Simulation summary

When a surface Cu atom (bonded to 2 H and O, and to C of the adsorbate; 0.6 Å below the adsorbate-free surface's top heavy atom) beside reacted ZnEt2 (split into C2H5Zn (on Cu and O) and C2H5O (with O from the slab, with no bond to the surface)) on clean (111) surface of Cu2O (at a coverage of 0.81/nm²) is calculated with r²SCAN ΔSCF on r²SCAN+rVV10 geometries (remark: its lab check passed, but had no case like this; another termination may be more stable; the surface is metastable, as it has a lower form; includes a rearrangement of the slab; other products may be lower; less sure for a transition metal in a compound), the XPS chemical shift of Cu 2p3/2 from the substrate component is 0.56 eV, the initial-state contribution to the Cu 2p3/2 core-level shift relative to the substrate peak is 0.16 eV and the final-state relaxation term in BE(Cu 2p3/2) − BE(substrate Cu 2p3/2) is 0.40 eV.